lone calcium adatom on suspended monolayer 1H-MoSe₂ with a molybdenum monovacancy, where it lands by r2SCAN+rVV10 => Bader charge of Ca 1.46 e, Hirshfeld moment of Ca 0.01 μB, net spin moment 2 μB, shortest Ca-Se distance 2.67 Å